DFT results

tetragonal AlInP₂(112) [zincblende (110)]/tetragonal ZnSnP₂(110) heterojunction, lattice match 2 by r2SCAN+rVV10 (remark: not checked against measurements) -> valence-band edge of AlInP₂ above that of ZnSnP₂ -0.30 eV, conduction-band edge of AlInP₂ above that of ZnSnP₂ 0.21 eV
tetragonal Zr₃GeO₈(001)/ferroelectric orthorhombic ZrO₂(100) heterojunction by r2SCAN+rVV10 with HSE06 band edges -> valence-band edge of Zr₃GeO₈ above that of ZrO₂ -0.33 eV, conduction-band edge of Zr₃GeO₈ above that of ZrO₂ -0.11 eV
tetragonal ZnSnP₂(110)/tetragonal InGaAs₂(112) [zincblende (110)] heterojunction, lattice match 2 by r2SCAN+rVV10 with HSE06 band edges (remark: not checked against measurements) -> valence-band edge of ZnSnP₂ above that of InGaAs₂ -0.45 eV, conduction-band edge of ZnSnP₂ above that of InGaAs₂ 0.71 eV
P63/mmc BN(0001) on P63/m LaBr3(10-10) by r2SCAN+rVV10 with HSE06 band edges -> valence-band edge of BN above that of LaBr₃ 0.80 eV, conduction-band edge of BN above that of LaBr₃ 1.91 eV
cubic CdTe(110)/γ-AgI(110) heterojunction by r2SCAN+rVV10 with HSE06 band edges (remark: not checked against measurements) -> valence-band edge of CdTe above that of AgI 0.33 eV, conduction-band edge of CdTe above that of AgI -0.66 eV
monoclinic Ga₄GeO₈(201̄)/orthorhombic RuAs₂(010) heterojunction by r2SCAN+rVV10 with HSE06 band edges -> valence-band edge of Ga₄GeO₈ above that of RuAs₂ -3.51 eV, conduction-band edge of Ga₄GeO₈ above that of RuAs₂ -0.26 eV
hexagonal WS₂(0001)/tetragonal InGaP₂(112) [zincblende (110)] heterojunction by r2SCAN+rVV10 with HSE06 band edges -> valence-band edge of WS₂ above that of InGaP₂ -0.03 eV, conduction-band edge of WS₂ above that of InGaP₂ -0.31 eV
chalcopyrite-type CuPN₂(101)/cubic CdSe(110) heterojunction by r2SCAN+rVV10 with HSE06 band edges -> valence-band edge of CuPN₂ above that of CdSe -0.19 eV, conduction-band edge of CuPN₂ above that of CdSe 1.71 eV